Computed values

TiWSi (Pnma), neutral antisite silicon on the tungsten sublattice, vs. pure elements, 24 atoms/cell | PET-OMAD-S (machine-learned potential) | formation energy: 0.7 eV